Calculated properties

At the DFT-r2SCAN level, an N dangling bond (backed by three Ga) with added H near the interface of Al2SiO5 on GaN(0001) (1.2 Å into the GaN from interface 2, the N face, (000-1), of GaN against Al2SiO5) (remark: one site in one model; a lower structure may be missing; not checked against measurements) shows an energy gain on capture of a free H atom (positive if bound) without change of the charge state +1 of 4.79 eV, an energy gain on capture of a free H atom (positive if bound) without change of the charge state 0 of 4.79 eV, a binding energy relative to an isolated H atom (positive if bound) with the Fermi level at the valence band maximum of GaN of 4.79 eV, a binding energy with respect to free atomic hydrogen for a mid-gap Fermi level in GaN (positive means favourable) of 4.75 eV and a H binding energy E_b (free-atom reference, positive if bound, E_F at the GaN CBM) of 3.56 eV.

According to r²SCAN+rVV10, one Na atom adsorbed on 4% biaxially tensile-strained free-standing pristine monolayer h-BN (where it lands) (remark: this method missed its lab check) has a d_⊥ from the sheet mid-plane of 3.57 Å.

According to BEEF-vdW on rescaled rev-vdW-DF2 geometries, inward B diffusion at stepped Mo(321) (1.8 B atoms/nm², from its most stable site up to 2.15 Å deep to that 2.15 to 4.3 Å deep) (remark: not checked against measurements) has an overall activation barrier E_a (not ZPE-corrected) of 1.87 eV.

According to r²SCAN with HSE06 band edges, a Re_In center in rhombohedral GaInZnO4 (space group R3m, #160) (remark: spin-orbit coupling matters here, and is left out; less sure for a partly filled d or f shell; an unsure finite-size correction; the host's gap may be too narrow) has a (4+/3+) thermodynamic transition level above the valence band edge of 0.47 eV and a (4+/3+) thermodynamic transition level below the conduction band edge of 2.56 eV.

At the G₀W₀@r²SCAN + r²SCAN relaxation energies level, a Pd_i center in 4H-SiC (remark: a lower state may be missing; less sure for a partly filled d or f shell; the host's gap may be too narrow; not converged with the cell's size; not checked against measurements) shows a (2+/+) thermodynamic transition level above the valence band edge of 0.38 eV and a (+/0) thermodynamic transition level above the valence band edge of 1.10 eV.

At the PBE0-D3(BJ)//ωB97X-D3(BJ) level, the gas-phase ion-pair formation e⁻ + MoCpH(CO)3 → MoCpH(CO)2⁻ + CO⁺ + e⁻ (remark: not checked against measurements) shows a thermodynamic threshold energy at 0 K of 14.51 eV.

According to ωB97M-V/SMD//B3LYP-D4, the second transition state in the aqueous cleavage of the Sc-N bond of Sc(OH)2(H2O)-NHSc(OH)2(H2O) (a cluster model of ScN) by HF2⁻ (3 further explicit waters, etchant at 1 mol/L, a path on which the metal first binds the new group; at this point: Sc-F forms) has a Wiberg bond index (WBI) for the Sc-N bond to the departing group of 0.52, an intrinsic atomic orbital (IAO) charge on the Sc center of 1.44 e, an IAO charge on the leaving N of -1.02 e and a Wiberg bond index of the forming Sc–F bond of 0.09.

According to rev-vdW-DF2//r²SCAN+rVV10, the reaction [C4H9S]* + HfCl4 → Cl* + [C4H9S]HfCl3 at a full inhibitor layer of butanethiol (bound by BuSH + OH* → C4H9S* + H2O; 3.3 per nm²) on amorphous HfO2 with 6.7×10¹⁴ OH/cm² (1.19 nm² cell) (remark: not checked against measurements; one patch of a glass that a learned potential made) has a reaction energy including product desorption, relative to the separated reactants of 0.32 eV.

At the B3LYP-D4/C-PCM level, the first intermediate formed when aqueous HF cleaves the Si-N bond of the silicon nitride model cluster Si(NH2)3-NHSiH3 (3 further explicit waters, etchant at 1 mol/L, associative path; at this point: adduct) shows a Si–N(leaving group) distance of 1.740 Å, a silicon–fluorine distance in the new bond of 1.726 Å and a bond angle between the newly attached and departing groups of 90 deg.

According to DFT-HSE06, an O vacancy near the interface of monoclinic HfO2 with its (001) face on amorphous SiO2 (4.8 Å into the amorphous SiO2 from interface 1, at a site bonded to 2 Si) (remark: one site in one model; a metastable level; this method missed its lab check) has an ε(+1/0) − E_VBM, a-SiO2 of 1.70 eV and a conduction band minimum of amorphous SiO2 minus the (+1/0) charge transition level of 5.77 eV.

According to ωB97M(2)//PBE0-D3(BJ), the gas-phase reaction Ir(mmp)3 → Ir(mmp)2 + mmp (mmp: 1-methoxy-2-methyl-2-propoxo) (remark: not checked against measurements) has a BDE_298 of 256.6 kJ/mol.

According to r²SCAN+rVV10 on rev-vdW-DF2 geometries, an ordered monolayer of the alkyne C6H10 (Si-H* + R-C≡CH → Si-CH=CHR*, R = butyl) on H-capped Si(111) (every first-layer Si bearing a single H) (remark: this kind of calculation missed its lab check) has a surface coverage that minimizes the energy per molecule (out of 3.13, 3.91 and 5.21) of 3.91 molecules/nm².

At the B3LYP-D4/C-PCM level, the second transition state in the aqueous oxidation of the Si-C bond of Si(OH)3-CH2SiH3 (a cluster model of SiC or SiCO) by H2O2 with F⁻ (3 further explicit waters, etchant at 1 mol/L, its parts already together, multistep oxidation; at this point: C-O forms, Si-C breaks, O-O breaks and H transfer) shows a Si–C(leaving group) distance of 2.046 Å and a magnitude of the imaginary frequency ν‡ of 586 cm-1.

According to DFT-r2SCAN, an O atom (bonded to 2 In and 1 Ga at 1.85 to 2.14 Å) in non-crystalline In-Ga oxide of metal composition In:Ga = 3:1 (defect-free, quenched sample 2) (remark: such values missed their lab check; a learned potential made the glass) has a ¹⁷O C_Q of 3.76 MHz and an EFG tensor asymmetry of 0.57.

According to rev-vdW-DF2, SiF4_ads on iridium (211) (remark: this method missed its lab check) has an adsorption energy, with more negative values meaning stronger binding of -0.24 eV and a formation energy w.r.t. HF(g) + SiH4(g) + H2(g) of -5.39 eV.

According to ωB97M-V//ωB97X-D3(BJ), electron attachment to an isolated TaCl3(NH2) molecule with dissociation into neutral TaCl3 and the NH2⁻ anion (remark: not checked against measurements; a ground state's spin is unsure; spin-contaminated) has a thermodynamic threshold energy at 0 K of 3.34 eV.